{"formula": "a-Ga-Zn-O (cation ratio Ga:Zn = 1:2)", "case": "Zn atom (bonded to 4 O; to 3 O without the defect; 2.74 Å from the defect) at interstitial H (charge -1; as a hydroxyl; nearest metals Ga at 2.4 Å, Zn at 2.4 Å, Zn at 2.5 Å, Zn at 2.6 Å and Zn at 2.7 Å)", "xc": "HSE06 on r2SCAN geometries", "remark": "such values missed their lab check; a learned potential made the glass; metals trap two of the electrons, and in HSE06 such forms are almost never as stable as charge +1", "nuclear quadrupole coupling constant C_Q of ⁶⁷Zn [MHz]": -29.2}
{"formula": "clean monoclinic HfO2(-111) surface", "case": "N atom (in C2H6N; bonded to 2 C, and to Hf of the surface) of the adsorbed product of the step Zr(NMe2)4 → Zr(NMe2)3* + NMe2*, surface concentration Γ = 0.76 nm⁻²", "xc": "r2SCAN+rVV10", "remark": "the product may have lower forms", "bond distance R(N–C) [Å]": 1.45, "adsorbate–surface N–Hf bond length [Å]": 2.08, "height relative to the topmost heavy atom of the surface before adsorption [Å]": 1.3}
{"formula": "beta-Ga2O3", "case": "Li-Al pair (LiGa–AlGa), charge 0, spin 1, on the Ga site with 4 O at a mean 1.84 Å and the Ga site with 6 O at a mean 2.00 Å, about C1 symmetry, nucleus: O with 3 Ga at 1.85 to 2.00 Å, 2.49 Å from the atom with the most spin", "xc": "DD-PBE0 on HSE06 geometries", "¹⁷O A_iso [MHz]": -16.5, "¹⁷O dipolar hyperfine coupling T (A∥ = a_iso + 2T) [MHz]": -10.8, "eQV_zz/h at the ¹⁷O nucleus [MHz]": 3.65, "site spin magnetisation (Voronoi-cell integration) [electrons]": 0.121}
{"formula": "GaN", "sg": "F-43m", "case": "in tension along [110], other stresses relaxed", "xc": "RPBE", "true stress σ at a tensile strain of 1% [GPa]": 2.52, "true stress σ at a tensile strain of 2.5% [GPa]": 6.07, "true stress σ at a tensile strain of 5% [GPa]": 11.4, "true stress σ at a tensile strain of 7.5% [GPa]": 15.9, "true stress σ at a tensile strain of 10% [GPa]": 19.7, "true stress σ at a tensile strain of 12.5% [GPa]": 22.7}
{"formula": "Mo", "sg": "No. 229", "case": "Ta-H pair (Ta on Mo's site and interstitial H), supercell size: 108 sites", "xc": "RPBE on rescaled r2SCAN geometries", "remark": "not checked against measurements; only an order of magnitude, with no vibrational entropy", "common logarithm of the equilibrium pair formation constant at 100 °C (pairs over the product of unbound solutes, each normalised per host atom, at infinite dilution)": 1.6, "common logarithm of the equilibrium pair formation constant at 400 °C (pairs over the product of unbound solutes, each normalised per host atom, at infinite dilution)": 1.4}
{"formula": "the gas-phase protolysis SiCl2(CH3)2 + HCl → SiCl3CH3 + CH4", "xc": "transition-state theory with Eckart tunneling on PW6B95-D3(BJ)//ωB97X-D3(BJ)", "remark": "the same calculation in ωB97M-V missed its lab check on rates", "log₁₀[k∞(100 °C)/(cm³ molec⁻¹ s⁻¹)]": -38.7, "log₁₀[k∞(200 °C)/(cm³ molec⁻¹ s⁻¹)]": -33.3, "log₁₀[k∞(300 °C)/(cm³ molec⁻¹ s⁻¹)]": -29.8, "log₁₀[k∞(400 °C)/(cm³ molec⁻¹ s⁻¹)]": -27.3}
{"formula": "gaseous Ir(CO)(NCMe)", "case": "name: (acetonitrile)(carbonyl)iridium", "xc": "ωB97M-V//ωB97X-D3(BJ)", "remark": "not checked against measurements", "adiabatic electron affinity (rearranged anion) [eV]": 1.37}
{"formula": "4H-SiC", "case": "F-vacancy pair (F(i)–V(Si)), 4H polytype, charge -3, on the Si site with 4 C at 1.88 to 1.89 Å, atom: C with 3 Si at 1.76 to 1.77 Å, 2.5 Å from the defect", "xc": "PBEsol ΔSCF on r2SCAN geometries", "remark": "such values missed their lab check", "ΔEB(C 1s) relative to the same site in the perfect lattice [eV]": -2.98, "C 1s BE shift referenced to the mean over C sites in the pristine host [eV]": -3.01}
{"formula": "the reaction SiH4* → SiH3* + H* on Si-terminated tetragonal MoSi2(112) precovered with 3.6 (Cp) per nm²", "case": "1.65 nm² cell", "xc": "r2SCAN+rVV10//rev-vdW-DF2", "remark": "not checked against measurements; the layer rearranges into a higher form than its reference, and a lower one may exist; the search may have missed a lower arrangement of the layer", "reaction energy E_rxn, non-interacting separate adsorbates [eV]": -0.47}
{"formula": "the reaction Al(CH3)2Cl2* + TiCl3* → Ti(CH3)Cl3* + Al(CH3)Cl2* on Al-terminated Al3Ti(110)", "xc": "r2SCAN+rVV10//rev-vdW-DF2", "remark": "this method puts whole depositions too far uphill; may include the slab's own magnetism", "reaction energy E_rxn, non-interacting separate adsorbates [eV]": -0.72}
{"formula": "a-InGaZnO4", "case": "O atom (bonded to 1 Ga and 3 Zn; 3.75 Å from the defect) at an O vacancy with one H 2.7 Å away (charge -1; as H on metal; the missing O was bonded to 1 In and 3 Zn; the metals nearest to the vacant site are In at 1.4 Å, Zn at 2.2 Å, Zn at 2.4 Å, Zn at 3.0 Å and In at 3.2 Å)", "xc": "r2SCAN meta-GGA", "remark": "such values missed their lab check; a learned potential made the glass; metals trap two of the electrons, and in HSE06 such forms are almost never as stable as charge +1; includes a lasting rearrangement of the glass; the sign means little, as η is near 1", "¹⁷O C_Q [MHz]": 3.50, "EFG tensor asymmetry": 0.93}
{"formula": "CuAl2", "sg": "I4/mcm", "case": "randomly placed Ni atoms on Cu sites, 24.8 per 100 lattice sites, or 74% of the Cu sites", "xc": "GGA-PBEsol", "crystallographic density Dx [g/cc]": 4.56, "volume dilatation referred to a perfect lattice of as many sites (uncertain by no less than 0.5 percentage points) [%]": -4.6}
{"formula": "dissociation of adsorbed H2 into 2 adsorbed H on Ir(211) precovered with 2.2 hexafluoroacetylacetonate per nm²", "case": "1.82 nm² cell, hfac: hexafluoroacetylacetonate", "xc": "r2SCAN+rVV10//rev-vdW-DF2", "remark": "the same calculation in rev-vdW-DF2 missed its lab check on clean surfaces' barriers; any barrier to entering the layer is left out; the saddle is mainly another motion than the bond's breaking", "ETS − E(gas-phase reactant) [eV]": -0.40}
{"formula": "amorphous Ta2O5 with 4.7 OH per nm²", "case": "C atom (bonded to 3 H and O) of intact adsorbed MeOH, coverage 0.79 per nm²", "xc": "HSE06 ΔSCF on r2SCAN+rVV10 geometries", "remark": "its lab check passed, but had no case like this; one small patch, and a learned potential made the glass; the surface is metastable, as it has a lower form", "BE(C 1s) relative to E_vac of the surface prior to adsorption (single-line experimental calibration) [eV]": 291.68}
{"formula": "Si", "case": "Li-Au pair (Li(i)–Au(Si)), charge 0, spin 1, about C3v symmetry, nucleus: Si with 3 Si at 2.33 Å and 1 Au at 2.36 Å, 2.36 Å from the atom with the most spin", "xc": "r2SCAN on HSE06 geometries", "remark": "the ground state is unsure", "site spin magnetisation (Voronoi-cell integration) [electrons]": 0.013}
{"formula": "a-Ga-Zn-O (cation ratio Ga:Zn = 1:1)", "case": "O atom (bonded to 1 Ga and 2 Zn; 3.38 Å from the defect) at interstitial H (charge -1; as a hydroxyl; nearest metals Zn at 2.2 Å, Zn at 2.4 Å, Ga at 2.5 Å, Ga at 3.0 Å and Ga at 3.0 Å)", "xc": "LAK on r2SCAN geometries", "remark": "such values missed their lab check; a learned potential made the glass; metals trap two of the electrons; includes a lasting rearrangement of the glass", "¹⁷O C_Q [MHz]": 4.50}
{"formula": "reaction Sc(N(CH3)2)3* → Sc(N(CH3)2)2* + N(CH3)2* on Al/Sc-terminated Al3Sc(111) precovered with 15.3 Al per nm²", "case": "lateral cell area: 2.03 nm²", "xc": "harmonic transition-state theory on optB88-vdW//rev-vdW-DF2", "remark": "the same calculation in rev-vdW-DF2 missed its lab check on clean surfaces' barriers; the surface itself rearranges; only an estimate, as no saddle converged; may be too fast, as any rise to the separated fragments isn't counted", "log10 of the reactive sticking probability at 300 °C": 0.0}
{"formula": "CH3CH2OH* → CH3CH2O* + H* on Ru(0001) with 1.9 nm⁻² of preadsorbed 1,3-cyclohexadiene", "case": "1.59 nm² cell, chd: 1,3-cyclohexadiene", "xc": "optB88-vdW//rev-vdW-DF2", "remark": "the same calculation in rev-vdW-DF2 missed its lab check on clean surfaces' barriers; the clean surface's cell may differ in width", "transition-state energy relative to that on the clean surface, both referenced to the gas phase [eV]": -0.12}
{"formula": "m-ZrO2", "case": "Ge-C pair (GeZr–CO), charge +4, at a 3-fold site of O, C1 symmetry, local vibrational mode: the highest of 3, mainly a stretch of O-C", "xc": "r2SCAN meta-GGA", "remark": "its lab check passed, but had no case like this", "harmonic wavenumber ν̃ [1/cm]": 1524, "harmonic vibrational wavenumber after ¹²C → ¹³C isotopic substitution of the defect's C [1/cm]": 1486, "harmonic wavenumber after ¹⁶O → ¹⁸O isotopic substitution of one oxygen atom 1.26 Å from the defect's carbon [1/cm]": 1496}
{"formula": "AgCl surface with (100) orientation", "case": "reaction Ag* + Cl* + THF(g) → Ag vacancy + AgCl(THF)(g) at a top Ag atom (originally bonded to 4 Cl), A = 1.81 nm² per surface cell", "xc": "r2SCAN+rVV10", "remark": "not checked against measurements; the whole slab distorted, so it may not be the real surface", "energy change of the overall reaction per etched atom [eV]": 1.96}
{"formula": "amorphous In-Ga-Zn oxide (In:Ga:Zn = 2:3:1)", "case": "Ga atom (bonded to 4 O; 3.50 Å from the defect) at interstitial H (charge -1; as a hydroxyl; nearest metals In at 2.3 Å, Ga at 2.5 Å, Ga at 2.6 Å, Ga at 2.7 Å and Zn at 3.0 Å)", "xc": "r2SCAN meta-GGA", "remark": "not checked against measurements; a learned potential made the glass; metals trap two of the electrons, and in HSE06 such forms are almost never as stable as charge +1; includes a lasting rearrangement of the glass; without the cell's charged background, about 0.2 eV higher per unit of positive charge; with the core hole its sign may differ", "initial-state gallium 1s core-electron binding energy minus its mean value in the film without defects [eV]": -0.20, "ΔEB(Ga 1s, initial state) with respect to the same site in the defect-free cell [eV]": -0.18}
{"formula": "Si-terminated HfSi(210) (lattice constants b < c < a) with adsorbed CHOH", "xc": "optB88-vdW//rev-vdW-DF2", "remark": "the same calculation in rev-vdW-DF2 missed its lab check", "formation energy E_f with respect to gaseous CH4, H2O and H2 [eV]": 1.11}
{"formula": "AlClI3 adsorbed on Al-terminated NiAl(100)", "xc": "rev-vdW-DF2", "remark": "this method missed its lab check; an adsorbate has partly split; some starts fell apart, so it may be short-lived", "formation energy ΔEf with respect to solid aluminum and gaseous HCl, HI and H2 [eV]": -7.95}
{"formula": "bixbyite In2O3", "sg": "No. 206", "case": "vacancy-Mo pair (VIn–MoIn), charge +1, spin 1/2, on the In site with 6 O at a mean 2.18 Å and the In site with 6 O at a mean 2.19 Å, about C1 symmetry, nucleus: In with 6 O at 2.15 to 2.20 Å, 4.51 Å from the atom with the most spin", "xc": "DD-PBE0 on HSE06 geometries", "remark": "this charge is never the stable one", "CQ(¹¹⁵In) [MHz]": 145, "site spin magnetisation (Voronoi-cell integration) [electrons]": 0.000}
{"formula": "θ-Al2O3", "sg": "C2/m", "case": "N on O's site next to N on O's site, in its lowest form at each charge", "xc": "DD-r2SCAN", "remark": "the pair may not be bound; not checked against measurements", "lowest principal value of the defect elastic dipole, q = -2, Fermi energy at the valence-band maximum (expansion positive) [eV]": 8.3, "elastic dipole P_mid (intermediate eigenvalue, positive for outward expansion of the crystal), charge -2, EF = VBM [eV]": 10.7, "elastic dipole tensor, max. principal value (q = -2, EF at VBM, > 0 for expansion) [eV]": 12.0}
{"formula": "bare tetragonal SrTiO3(001), SrO-ended", "case": "ordered monolayer of the thiol C6H6S (R-SH → RS* + H*, R = phenyl, H* on a surface anion)", "xc": "rev-vdW-DF2", "remark": "not checked against measurements; a small difference, which magnifies errors", "reaction energy ΔEr per molecule inserted into the monolayer (from 2.20 to 3.30 molecules/nm², negative if downhill) [eV]": -0.9}
{"formula": "α-cristobalite SiO2(101) with 4.9 single silanols per nm²", "case": "N atom (in CuH3N2; bonded to H, N and Cu) of the adsorbed product of the step O-Cu(hfac)* + N2H4 → O-Cu(NHNH2)* + Hhfac (earlier: Cu(hfac)2 binds at O-H and loses hfac as Hhfac), coverage 0.61 per nm²", "xc": "HSE06 ΔSCF on r2SCAN+rVV10 geometries", "remark": "its lab check passed, but had no case like this; the product may have lower forms; less sure, as electrons probably drifted into a level that the hole pulls down; about the mean of a spin-split line", "BE(N 1s) relative to E_vac of the surface prior to adsorption (single-line experimental calibration) [eV]": 406.23}
{"formula": "a-In–Ga–Zn–O with cation ratio In:Ga:Zn = 1:4:1", "case": "O atom (bonded to 3 Ga; 2.72 Å from the defect) at an O vacancy holding two H (charge +2; as one H on metal and a hydroxyl; the missing O was bonded to 2 Ga and 1 Zn; nearest metals Ga at 1.9 Å, Ga at 2.2 Å, Zn at 2.6 Å, Ga at 3.0 Å and Ga at 3.6 Å)", "xc": "HSE06 on r2SCAN geometries", "remark": "such values missed their lab check; a learned potential made the glass", "¹⁷O C_Q [MHz]": 6.13}
{"formula": "HfZrO4", "sg": "Cmmm", "case": "Pd on Zr's site", "xc": "r2SCAN meta-GGA", "remark": "the spin is unsure", "unpaired electron count at charge 0": 0.0, "unpaired electron count at charge -1": 1, "unpaired electron count at charge -2": 2, "unpaired electron count at charge -3": 1, "unpaired electron count at charge -4": 0.0, "μ_Pd in the PAW sphere at defect charge state q = -1 [μB]": 0.64}
{"formula": "gaseous RhF(NH2)", "case": "name: amidofluororhodium", "xc": "G0W0@ωB97X-D3(BJ)//ωB97X-D3(BJ)", "remark": "not checked against measurements; a ground state's spin is unsure", "ionization energy of occupied level 13, counted from the highest, degenerate levels grouped [eV]": 16.1, "ionization energy of occupied level 14, counted from the highest, degenerate levels grouped [eV]": 16.9, "ionization energy of occupied level 15, counted from the highest, degenerate levels grouped [eV]": 17.2, "ionization energy of occupied level 16, counted from the highest, degenerate levels grouped [eV]": 26.3, "ionization energy of occupied level 17, counted from the highest, degenerate levels grouped [eV]": 27.0, "ionization energy of occupied level 18, counted from the highest, degenerate levels grouped [eV]": 34.2}
{"formula": "gaseous Mg(OH)(dmap)", "case": "name: (1-dimethylamino-2-propoxo)(hydroxo)magnesium", "xc": "ωB97M-V//ωB97X-D3(BJ)", "proportion of O 2p character in the vertically ionised molecular orbital [%]": 75, "proportion of H 1s character in the vertically ionised molecular orbital [%]": 13, "proportion of C 2p character in the vertically ionised molecular orbital [%]": 8, "r_rms (ionized orbital, vertical ionization) [Å]": 1.4}
{"formula": "Ta–O bond cleavage in TaO(OH)2-OTaO(OH)2 (a cluster model of Ta2O5) by HF2⁻ in aqueous solution", "case": "microsolvated by 4 extra waters, 1 mol/L etchant, metal binds the entering ligand first", "xc": "r2SCAN-D4/SMD//B3LYP-D4", "remark": "this method missed its lab check; no saddle was found, so a constrained structure stands in for it; includes the metal's uptake of water; the metal may hold too few waters; forms with a further bridge, which can be much lower, were left out", "free energy of the second transition state (Ta–F bond formation and hydrogen transfer) with respect to the isolated reactants at 25 °C [kJ mol⁻¹]": -104.6}